First-principles data

We ran HSE06 hybrid DFT on Ta substituting for Zr (Ta_Zr) (site 3 of 3) in ZrNbCN (P3m1) (1 of 12 replaced) and found that its DOS within ~0.4 eV of E_F is 0.213 states/eV per atom.
When Sn6Te3Se2 (C2/m) is calculated with PET-OMAD-S (machine-learned potential), the Debye temperature from elastic wave velocities is 143.4 K.
When Rb2MgCdF6 (P4/mmm) is calculated with r2SCAN meta-GGA, the a-axis length is 5.962 angstrom and the c-axis lattice parameter is 4.281 angstrom.
We ran GGA-PBEsol on a neutral Ga vacancy defect (Vac_Ga) in NbMnCoGa (F-43m) (supercell size: 32 atoms) and found that its mean outward NN displacement Δr around the defect is -0.032 angstrom and its maximum atomic displacement in the host lattice is 0.048 angstrom.
When Si substituting for Ge (site 1 of 3) in Sr2Ir3CuGe4 (C222) (1 in 12) is calculated with r2SCAN meta-GGA, the DOS within ~0.4 eV of E_F is 0.542 states/eV per atom.
When a (10-11)-oriented surface of Li2CeN2 (P-3m1) (5.4 Å thick) is calculated with GGA-PBEsol, the EA is 1.96 eV.
When W substituting for Ta (W_Ta) in NaBi2TaO6 (R3) (1 of 4 replaced) is calculated with GGA-PBEsol, the total spin moment per cell is 1 μ_B.
When Cu3Si2 (R-3m) is calculated with vdW-DF3-opt2, the DOS within ~0.4 eV of E_F is 0.284 states/eV per atom.